First-principles data

Within PBEsol+SOC, V3NbC2N2 [Pmm2] is found to have a density of states N(E) averaged over approximately EF ± 0.2 eV of 0.691 states/eV per atom, a maximum local spin moment of 0.151 μ_B and a maximum on-site orbital magnetic moment (absolute value) of 0.001 μ_B.